At the r2SCAN level, I-Cu<sub>2</sub>WS<sub>4</sub> shows a mean atomic volume of 22 A^3/atom.

According to r2SCAN, Fe2MnSn in Cmcm has a mean atomic volume of 15 A^3/atom.

At the r²SCANh level, rhombohedral Ba<sub>2</sub>Ag<sub>2</sub>PbBi<sub>2</sub>Te<sub>4</sub> in R-3m, #166 shows a mean atomic volume of 37 A^3/atom.

According to r2SCAN, orthorhombic Mo<sub>2</sub>Mn<sub>4</sub>Ga<sub>3</sub>C<sub>3</sub> in Cmcm, #63 (non-spin-polarized) has a mean atomic volume of 11 A^3/atom.

According to r²SCAN+rVV10, orthorhombic Au<sub>2</sub>VSb in Pmmn, #59 has a mean atomic volume of 19 A^3/atom.

According to r²SCAN+U, orthorhombic CuF in Pnma, #62 has a mean atomic volume of 12 A^3/atom.

At the r²SCAN+rVV10 level, tetragonal Al<sub>2</sub>BiSb in P-4m2, #115 shows a mean atomic volume of 30 A^3/atom.

According to r2SCAN, hexagonal TiMo<sub>3</sub>B<sub>8</sub> in P6/mmm, #191 has a mean atomic volume of 9 A^3/atom.

According to r2SCAN, tetragonal Hf<sub>2</sub>V in I4/mcm, #140 has a mean atomic volume of 20 A^3/atom.

According to r²SCAN+rVV10, Ag2InSbO6 in Pnnn has a mean atomic volume of 12 A^3/atom.

According to r2SCAN, monoclinic Zr<sub>5</sub>O<sub>3</sub> in P2<sub>1</sub>, #4 has a mean atomic volume of 15 A^3/atom.

At the r2SCAN level, trigonal KCaCl<sub>3</sub>F<sub>18</sub> in P3, #143 shows a mean atomic volume of 16 A^3/atom.